Simulation summary

PBE0@PBE gives a neutral vacancy on the Te sublattice (VTe) (next to 3 Ge and 3 Sb) in a sheet of GeSb2Te4 (28 atoms/cell) (remark: doubtful) an EA of 4.6 eV.

r2SCAN+D3(BJ) gives a nanosheet of ZrSeS2 (space group Pm, No. 6) (2 ML) (remark: doubtful) an EA of 4.9 eV.

GGA-PBE predicts that the (11-20) ferroelectric LiNbO3 surface (10.3 Å slab) has an EA of 3.8 eV. As measured, LiNbO3 (R3c) has an electron affinity of 1.5 eV.

HSE06@PBE predicts that the (010) surface of InGaPAs (space group Cm) (4.1 Å film) has an EA of 3.4 eV.